C<sub>20</sub>H<sub>10</sub>Cl<sub>2</sub>N<sub>2</sub>O<sub>2</sub> in P-1 | r2SCAN+rVV10 | formation energy per atom: -0.14 eV/atom